Computed values

## bare W(110) surface, trimethylaluminium adsorbed on a full inhibitor layer of aniline (bound by aniline → C6H6N* + ½ H2; 2.7 per nm²), less one molecule per cell,, 1.48 nm² cell
rev-vdW-DF2//r2SCAN+rVV10 results
remark: not checked against measurements
molecular adsorption energy (negative if bound): -1.74 eV

## bare noncrystalline HfO2, reaction Hf(OtBu)4 → Hf(OtBu)3* + OtBu* (Hf(OtBu)4 = tetrakis(tert-butoxo)hafnium), 1.19 nm² cell
ωB97M-V//r2SCAN+rVV10 results
remark: r2SCAN+rVV10 missed its lab check on barriers; crowded by its periodic images; one patch of a glass that a learned potential made
transition-state energy relative to the adsorbed state: 0.50 eV
transition-state energy referenced to the reactants at infinite separation: -3.56 eV

## bare Ru(0001), reaction Ru(EtCp)2 → C14H17Ru* + H* (by C-H scission; Ru(EtCp)2 = bis(ethylcyclopentadienyl)ruthenium) at a full inhibitor layer of 1-octanethiol (bound by OctSH → C8H17S* + ½ H2; 5.7 per nm²), 1.57 nm² cell, gas at 10 Pa
transition-state theory on optB88-vdW//r2SCAN+rVV10 results
remark: not checked against measurements; from a constrained structure, not a true saddle; the inhibitors move aside, over an unknown barrier; with estimated vibrations
decadic logarithm of the rate coefficient in s⁻¹ for reaction out of the adsorbed state at 250 °C: -70.5

## bare TiN(100) slab, Mo(CO)6 adsorbed on a full inhibitor layer of butylphosphonic acid (bound by BuPO3H2 → PC4H10O3* + ½ H2; 5.6 per nm²), 1.78 nm² cell
r2SCAN+rVV10 results
remark: not checked against measurements
molecular adsorption energy (negative if bound): -0.31 eV

## bare Cu(111) surface, reaction [C4H9S]* + SiH3(NSi2H6) → NSi2H6* + [C4H9S]SiH3 at a full inhibitor layer of butanethiol (bound by BuSH → C4H9S* + ½ H2; 6.1 per nm²), 1.48 nm² cell
r2SCAN+rVV10 results
remark: not checked against measurements; a surface atom is drawn up, over an unknown barrier; from a constrained structure, not a true saddle
transition-state energy referenced to the reactants at infinite separation: 4.65 eV
transition-state energy relative to the adsorbed state: 4.93 eV

## amorphous SiO2 surface bearing 4.1 OH groups per nm², reaction O-[C3H9Si]* + GaCl3 → O-GaCl2* + [C3H9Si]Cl at a full inhibitor layer of (dimethylamino)trimethylsilane (bound by SiMe3(NMe2) + H* → SiC3H9* + C2H7N; 2.8 per nm²), 1.45 nm² cell, gas at 10 Pa
transition-state theory on optB88-vdW//r2SCAN+rVV10 results
remark: not checked against measurements; one patch of a glass that a learned potential made; the slab has a lower form; with estimated vibrations
decadic logarithm of the rate coefficient in s⁻¹ for reaction out of the adsorbed state at 250 °C: -2.3